DFT results

| compound | space group | case | functional | remark | energy of formation [eV] |
|---|---|---|---|---|---|
| Zr$_5$N$_5$O$_2$ | #12 | neutral C at an interstitial site, 36-atom cell, chemical potentials of the pure elements | DFT-r2SCAN | - | 2.75 |
| NaPdPS$_4$ | #69 | neutral S-site vacancy, 28-atom cell, chemical potentials of the pure elements | MACE-MPA-0 (machine-learned potential) | - | 1.72 |
| Ba$_2$In$_3$Ga$_4$Sn | #115 | neutral In-on-Ga antisite defect (site 3 of 3), 30-atom cell, chemical potentials of the pure elements | DFT-HSE06 | doubtful: it includes the strain energy of another functional's geometry | 0.13 |
| Sr2NiCu3Si2 | P3m1 | neutral B interstitial, 32-atom cell, from the pure elements | DFT-PBEsol | - | 1.45 |
| SrAu$_4$Sb | #216 | neutral O at an interstitial site, 24-atom cell, chemical potentials of the pure elements | LAK | doubtful: it includes the strain energy of another functional's geometry | -1.21 |
| NaBe4As3 | R-3m | neutral O interstitial, 32-atom cell, from the pure elements | DFT-r2SCAN | - | -2.26 |
| Na3Ca3InP4 | P63mc | neutral Ca-on-Na antisite, 44-atom cell, from the pure elements | DFT-r2SCAN | - | -0.18 |
| trigonal CsRbHgF6 | P3m1, trigonal | neutral Rb_i, vs. pure elements, 27 atoms/cell | PET-MAD-S 1.6 (machine-learned potential) | - | -3.60 |